Compound & Case & Theory & Remark & Distance from Hf to its nearest bonded O neighbour [Å] & Longest Hf–O bond length [Å] & d(Hf–O_ads) [Å] \\
\hline
amorphous HfO$_2$ with 6.7 OH groups/nm² & surface Hf atom (bonded to 7 O, and to O of the adsorbate; 3.7 Å below the adsorbate-free surface's top heavy atom) beside reacted HCOOH (split into CHO2 (on Hf) and H (on O)), coverage 0.84 per nm² & r2SCAN+rVV10 & one small patch, and a learned potential made the glass; other products may be lower & 2.02 & 2.34 & 2.37 \\